Formula & Symmetry & Method & Theoretical minimum direct energy gap [eV] \\
\hline
KNa2BO3 & Pmmn, No. 59 & DFT-HSE06 & 4.99 \\
SrInAsO & R3m, No. 160 & DFT-HSE06 & 1.57 \\